Q: What does GGA-PBE give for Mg3ZnO4 (R3m)?
A: The unit-cell parameter a is 3.007 angstrom, the lattice constant c is 60.24 angstrom, the ρ is 4.273 g/cc, the mean nearest-neighbour distance is 2.131 angstrom and the minimum pair distance r<sub>min</sub> around Zn sites is 2.152 angstrom.